DFT results

Calculations on orthorhombic Mg2GaSbN4 [Pmn21, No. 31] with r2SCAN meta-GGA yield a bulk modulus K of 143 GPa. Calculations on cubic MgAg2Sn [Fm-3m, No. 225] with r2SCAN meta-GGA yield a total magnetic moment per atom of 0.00 μB per atom.